We ran r2SCAN+U on Li3Cr2(PO4)2F2 (P-1) and found that its on-site magnetic moment m_F is 0.03 Bohr magnetons.
When V6MnGe (Pm-3) is calculated with r²SCAN, the on-site magnetic moment m_V is 0.30 Bohr magnetons and the on-site magnetic moment m_Mn is -2.31 Bohr magnetons.
When FePd3 (P6_3/mmc) is calculated with r²SCAN, the on-site magnetic moment m_Fe is 3.55 Bohr magnetons and the on-site magnetic moment m_Pd is 0.30 Bohr magnetons. When FePd3 (Cu3Au type, Pm-3m) is measured, the ordered moment is 0.51 μB (for Pd, ordered state). When FePd3 (ordered, Pm-3m) is measured, the ordered moment is 3.1 μB (for Fe).
When Sc6MgZr3 (P2_1/m) is calculated with r²SCAN, the on-site magnetic moment m_Mg is 0.04 Bohr magnetons.